{"formula": "Hf3Cu", "sg": "P4/mmm", "case": "(110) surface, 4.4 Å film", "xc": "r²SCAN+rVV10", "surface energy γ [J/m2]": 1.99}
{"formula": "BaCaZn", "sg": "P4/nmm, no. 129", "xc": "HSE", "computed band gap [eV]": 0.00}
{"formula": "WMo2S4Te2", "sg": "Cm, no. 8", "case": "two-dimensional structure, 1-layer", "xc": "HSE06+D3", "IP [eV]": 5.61}
{"formula": "V4N3", "sg": "I4/mmm", "case": "(100) surface, 8.1 Å film", "xc": "HSE", "remark": "doubtful: it includes the strain energy of another functional's geometry", "surface energy γ [J/m2]": 1.38}
{"formula": "La3CdO4", "sg": "Pm-3m, no. 221", "case": "P_O (next to 6 La), 6.25% P doping", "xc": "HSE", "electronic density of states near the Fermi level (within about 0.4 eV) [states/eV per atom]": 0.294}
{"formula": "BeSnPAs", "sg": "I212121, no. 24", "case": "Pb_Sn, 1-in-10 replacement", "xc": "HSE", "computed largest energy gap near the Fermi level [eV]": 1.242, "computed electronic gap between occupied and empty levels [eV]": 1.242}
{"formula": "ordered Mg0.5Cd0.25Zn0.25Se", "sg": "P3m1, no. 156", "case": "Sb_Cd, 1-in-4 replacement", "xc": "PBEsol+D3", "remark": "doubtful: the moment doesn't fit the electron count, so bands are partly filled on this k-mesh", "total spin magnetic moment of the cell [μB]": 0.695, "maximum spin magnetic moment on a single atom [μB]": 0.184}
{"formula": "ordered Zr0.25Ti0.75Te2", "sg": "R-3m, no. 166", "case": "two-dimensional structure, number of layers: 2", "xc": "HSE06+D3(BJ)", "work function Φ [eV]": 4.87}
{"formula": "MgPt2Ni", "sg": "P4/mmm, no. 123", "xc": "PBEsol+DMFT", "largest screened d-shell local moment in the paramagnetic phase [μB]": 0.421, "highest instantaneous on-site magnetic moment of the d electrons [μB]": 1.033}
{"formula": "A15 niobium-germanium", "case": "vanadium on the niobium site, 1-in-24 replacement", "xc": "GGA-PBEsol", "ΔE_sub [eV]": 0.15}
{"formula": "HfTaVC2", "sg": "R3m", "case": "(11-20) surface, 4.7 Å film", "xc": "r²SCAN+D3(BJ)-ATM", "electronic density of states near the Fermi level (within about 0.2 eV) [states/eV per atom]": 0.544}
{"formula": "aluminum diboride", "sg": "P6/mmm, no. 191", "case": "Pd_Al, 1-in-24 replacement", "xc": "PBEsol+DMFT", "largest screened d-shell local moment in the paramagnetic phase [μB]": 0.025, "highest instantaneous on-site magnetic moment of the d electrons [μB]": 0.855}
{"formula": "Nb3WMo2", "case": "(001) slab, ~14 Å slab cut parallel to {110} of the cubic parent structure, with Co occupying the outermost Mo sites", "xc": "GGA-PBEsol", "remark": "doubtful", "electronic density of states near the Fermi level (within about 0.2 eV) [states/eV per atom]": 0.847}
{"formula": "BaTe", "sg": "Pm-3m", "xc": "DFT-LDA", "computed band gap [eV]": 0.42}
{"formula": "Mg19Sn2In3", "sg": "P1", "case": "middle pair", "xc": "r²SCAN", "electronic density of states near the Fermi level (within about 0.4 eV) [states/eV per atom]": 0.407}
{"formula": "CaPt2In7", "sg": "Fmmm", "case": "Pb substituting for In (12-fold site), 1 in 21", "xc": "r²SCAN", "length of lattice vector a [Å]": 6.547, "lattice parameter b [Å]": 6.544, "unit-cell parameter c [Å]": 21.80, "doped-site bond distance d_avg, averaged over the 12 nearest neighbours [Å]": 3.303, "per-atom volume change ΔV/V0 [%]": 0.812}